Computed values

| Formula | Space group | Case | Theory | Remark | Result |
|---|---|---|---|---|---|
| InGaZnO4 | P2/m | Li on Zn's site next to Li on Zn's site, with its cations ordered, net spin 1 μB at charge +1 and 0 μB at charge 0 | HISS + one-dimensional multiphonon theory with HSE06 coupling | from an extrapolated curve; such values missed their lab check badly, and real capture can be far faster | direct multiphonon capture cross-section at 300 K (hole capture at charge 0) 1.8e-16 cm² |
| hexagonal lanthanum(III) oxide | - | Sr_La defect, spin magnetic moments of 2 and 1 μB in charge states +1 and 0, respectively | DD-r2SCAN + one-dimensional multiphonon theory with HSE06 coupling | the same atoms are lower as another defect; the host also self-traps holes; from an extrapolated curve; such values missed their lab check badly, and real capture can be far faster | direct multiphonon capture cross-section at 300 K (hole capture at charge 0) 5.3e-15 cm² |
| rutile titania | - | Re_Ti defect, net magnetization 2 μB (q = +1), 3 μB (q = 0), metastable geometry for q = +1 | HISS + one-dimensional multiphonon theory with HSE06 coupling | the carrier changes its orbital on the way; depends on the cell's size; the host also self-traps holes; from an extrapolated curve; such values missed their lab check badly, and real capture can be far faster | direct multiphonon capture cross-section at 300 K (hole capture at charge 0) 1.3e-21 cm² |
| gallium(III) arsenide | - | Hᵢ-As_Ga pair, net magnetization 0 μB (q = +1), 1 μB (q = 0), metastable geometry for q = +1 | DD-r2SCAN + one-dimensional multiphonon theory with HSE06 coupling | one charge is never the lowest (negative U); from an extrapolated curve; other routes probably dominate; such values missed their lab check badly, and real capture can be far faster | direct multiphonon capture cross-section at 300 K (electron capture at charge +1) 8.1e-22 cm² |
| 4H-carborundum | - | Hᵢ-P_C pair, cubic-like C lattice site (k), N↑ − N↓ = 1 at charge +1 and 0 at charge 0 (moments in μB), local-minimum but not lowest-energy structure at charge +1 | DD-r2SCAN + one-dimensional multiphonon theory with HSE06 coupling | one charge is never the lowest (negative U); other routes probably dominate; such values missed their lab check badly, and real capture can be far faster | direct multiphonon capture cross-section at 300 K (electron capture at charge +1) 1.4e-23 cm² |
| hafnium zirconate | Pc | Hᵢ-W_Hf pair, net magnetization 1 μB (q = -2), 0 μB (q = -3), metastable geometry for q = -3 | r2SCAN + one-dimensional multiphonon theory with HSE06 coupling | such values missed their lab check badly, and real capture can be far faster | direct multiphonon capture cross-section at 300 K (electron capture at charge -2) 2.2e-21 cm² |
| cubic diamond (carbon) | - | V_C-Al_C pair, spin magnetic moments of 0 and 1 μB in charge states +1 and 0, respectively | r2SCAN + one-dimensional multiphonon theory with HSE06 coupling | the carrier changes its orbital on the way; a real capture probably passes through an excited state; other routes probably dominate; such values missed their lab check badly, and real capture can be far faster | direct multiphonon capture cross-section at 300 K (hole capture at charge 0) 1.2e-15 cm² |
| elemental silicon | - | Oᵢ-Fᵢ pair, spin magnetic moments of 0 and 1 μB in charge states +1 and 0, respectively | DD-r2SCAN + one-dimensional multiphonon theory with HSE06 coupling | one charge is never the lowest (negative U); from an extrapolated curve; near or past the s-wave limit, so it only shows fast capture; such values missed their lab check badly, and real capture can be far faster | direct multiphonon capture cross-section at 300 K (electron capture at charge +1) 2.7e-13 cm² |